wurtzite Al0.67Sc0.33N with compensating vacancies on 4.17% of the cation sites and compensating vacancies on 4.17% of the N sites, stress-free, one quasi-random Al30Sc16N46 cell by r2SCAN+rVV10 → crystal volume per cation-sublattice site 22.52 Å^3, ratio of lattice constants c/a 1.402, mean wurtzite internal parameter u 0.4397
Gd-doped wurtzite Al₀.₇₅Sc₀.₂₅N with Gd on 12.5% of cation sites, σ = 0, Al₃₀Sc₁₂Gd₆N₄₈ SQS (one configuration), homogeneous P reversal, wurtzite → h-BN-like → inverted wurtzite by r2SCAN+rVV10 (remark: 4f levels left out) → volume per cation at the transition state 23.25 Å^3, (c/a)_TS 1.269, theoretical energy gap (at the transition state) 1.81 eV
Al₀.₆₇Sc₀.₃₃N in the flat-layer P6_3/mmc-type hexagonal structure (planarity imposed), 4.17% of cation sites occupied by Lu, zero pressure, one Al₃₀Sc₁₆Lu₂N₄₈ SQS by r2SCAN+rVV10 → crystal volume per cation-sublattice site 22.28 Å^3, ratio of lattice constants c/a 1.252
polar orthorhombic (Pca21) ZrO2 with N on 1.56% of the anion sites and F on 1.56% of the anion sites, variable-cell relaxation to zero stress, Zr₃₂O₆₂NF supercell by r2SCAN+rVV10 → crystal volume per cation-sublattice site 33.98 Å^3, avg. polar displacement of anions vs. ideal fluorite lattice sites 0.286 angstrom
Sr-doped m-ZrO₂ (P21/c), 3.12 cat% Sr, with 1.56% compensating O vacancies, in-plane cell vectors of the polar phase's (001) plane scaled by +2% biaxial strain, own orientation of lowest energy, one special quasi-random Zr₃₁SrO₆₃ cell by r2SCAN+rVV10 → crystal volume per cation-sublattice site 35.48 Å^3, mean of the two in-plane normal stresses (positive in tension) -0.2 GPa
AlN in the flat-layer P6_3/mmc-type hexagonal structure (planarity imposed), 4.17% of cation sites occupied by Yb, zero pressure, one Al₄₆Yb₂N₄₈ SQS by r2SCAN+rVV10 → crystal volume per cation-sublattice site 19.90 Å^3, ratio of lattice constants c/a 1.260
Y-doped wurtzite GaN with Y on 33.3% of cation sites, (0001) film, -3% biaxial strain, Ga₃₂Y₁₆N₄₈ SQS cell, homogeneous polarization switching via the h-BN-like structure by r2SCAN+rVV10 → volume per cation at the transition state 27.01 Å^3, (c/a)_TS 1.743, theoretical energy gap (at the transition state) 1.69 eV
antipolar orthorhombic (Pbca) Hf0.5Zr0.5O2 with In on 12.5% of the cation sites and compensating vacancies on 3.12% of the O sites, stress-free, one quasi-random Hf14Zr14In4O62 cell by r2SCAN+rVV10 → crystal volume per cation-sublattice site 33.52 Å^3
polar orthorhombic HfO₂ with Ce substituting for 6.25% of the cations, film orientation (001), +1% biaxial strain, Hf₃₀Ce₂O₆₄ simulation cell, one quasi-random structure by r2SCAN+rVV10 → crystal volume per cation-sublattice site 34.07 Å^3, avg. polar displacement of anions vs. ideal fluorite lattice sites 0.271 angstrom, mean of the two in-plane normal stresses (positive in tension) 4.5 GPa
Y-doped wurtzite Al₀.₆₇Sc₀.₃₃N with Y on 8.33% of cation sites, zero stress, single Al₂₈Sc₁₆Y₄N₄₈ SQS, lowest-energy unconstrained switching path found, 48 f.u. reversed by r2SCAN+rVV10 → volume per cation at the transition state 24.05 Å^3, (c/a)_TS 1.444, theoretical energy gap (at the transition state) 2.63 eV
polar orthorhombic HfO₂ with Ti substituting for 12.5% of the cations, film orientation (001), +2% biaxial strain, Hf₂₈Ti₄O₆₄ simulation cell, one quasi-random structure by r2SCAN+rVV10 → crystal volume per cation-sublattice site 33.59 Å^3, avg. polar displacement of anions vs. ideal fluorite lattice sites 0.228 angstrom, mean of the two in-plane normal stresses (positive in tension) 6.7 GPa
Zn-Si codoped zincblende AlN with 12.5% and 12.5% of the cations replaced, respectively, zero pressure, one Al₃₆Zn₆Si₆N₄₈ SQS by r2SCAN+rVV10 → crystal volume per cation-sublattice site 20.75 Å^3
Gd-doped wurtzite GaN with Gd on 8.33% of cation sites, (0001) film, +1% biaxial strain, Ga₄₄Gd₄N₄₈ SQS cell, homogeneous polarization switching via the h-BN-like structure by r2SCAN+rVV10 (remark: 4f levels left out) → volume per cation at the transition state 23.18 Å^3, (c/a)_TS 1.535, theoretical energy gap (at the transition state) 2.06 eV
ZrO₂ (polar orthorhombic, No. 29) doped with Gd and Nb on 3.12% and 3.12% of the cation sites respectively, zero stress, single Zr₃₀GdNbO₆₄ SQS, lowest-energy unconstrained switching path found, 32 f.u. reversed by r2SCAN+rVV10 (remark: 4f levels left out) → volume per cation at the transition state 34.08 Å^3, theoretical energy gap (at the transition state) 3.83 eV
polar o-ZrO₂ with 3.12% of the cations replaced by Ni and 1.56% of the O sites left vacant as compensation, zero pressure, single Zr₃₁NiO₆₃ SQS realization, uniform (no nucleation or domain walls) switching via Pbcm with through-plane O displacement past the cations by r2SCAN+rVV10 → volume per cation at the transition state 33.13 Å^3, theoretical energy gap (at the transition state) 2.43 eV
polar orthorhombic ZrO₂ with Ti substituting for 6.25% of the cations, (111) film under +3% biaxial strain, one quasirandom Zr₃₀Ti₂O₆₄ supercell, lowest of the unconstrained polarization-reversal paths found, 32 f.u. reversed by r2SCAN+rVV10 (remark: the polar phase is strongly distorted) → volume per cation at the transition state 34.55 Å^3, theoretical energy gap (at the transition state) 3.71 eV